Calculated properties

| Compound | Space group | System | Method | Remark | Result | experiment |
|---|---|---|---|---|---|---|
| radium bismuth oxide (RaBi2O6) | P-31m | - | DFT (PBEsol) | - | bulk modulus B 73 GPa | - |
| MgZnO2 | P4/mmm | 1 + 1 superlattice | DFT (PBEsol) | doubtful: two programs disagree under PBEsol | c-axis component of the lattice thermal conductivity tensor at room temperature 17.76 W m-1 K-1 | - |
| sodium barium bismuth antimonide (Na2Ba2BiSb) | P-4m2 | - | HSE06 hybrid DFT | - | theoretical minimum direct band gap 1.501 eV | - |
| magnesium cadmium zinc selenide (Mg2CdZnSe4) | Amm2 | - | DFT (PBEsol) | - | mean clamped-ion dielectric constant 5.997; zero-frequency electronic refractive index (directional average) 2.449 | - |
| intermetallic Nb10CoIr | C2/m | - | DFT (PBEsol) | - | theoretical electronic band gap 0.0 eV | - |
| BaZnO2 (barium zincate) | Cmcm | +1% biaxial strain in the (010) plane | r2SCAN meta-GGA | - | energy relative to the unstrained structure 1.445 meV/atom; average in-plane stress (σ_xx + σ_yy)/2 (tensile > 0) 1.701 GPa | - |
| sodium bismuth hafnium oxide (NaBiHf2O6) | Imm2 | -2% uniaxial strain along [001] | HISS+SOC | - | lowest optical-branch frequency at the BZ center (negative for an imaginary mode) 49.94 1/cm | - |
| AgAsSe2 | R3m | on the lattice of NaAsSe2 | LAK | - | theoretical minimum direct band gap 0.878 eV | unstrained AgAsSe2 (rocksalt (B1), Fm-3m): band gap = 0.9 eV |